An arsenic-for-nitrogen substitution in indium mononitride (InN) (charge state q = 0) was studied in HSE06 hybrid DFT, where its As self-force constant (same in all directions) equals 15.0 eV/Å².